Computed values

crystal	symmetry	case	method	average nearest-neighbor outward relaxation at the defect site [Å]	largest displacement of a host atom [Å]
Cd6HgTe7	No. 160	neutral Te_Cd center (site 5 of 6), supercell of 42 atoms	DFT-HSE06	0.176	0.363
Y2Sc4InN7	No. 44	neutral Va_N center (site 1 of 7), supercell of 28 atoms	DFT-r2SCAN	0.051	0.091
Ta5Mo4Fe	P4/mmm	neutral Ta-on-Fe antisite, 40-atom cell	DFT-r2SCAN	0.052	0.052
Ba2Ag2Se3	P-1	neutral Ag vacancy (site 2 of 2), 28-atom cell	DFT-r2SCAN	0.023	0.142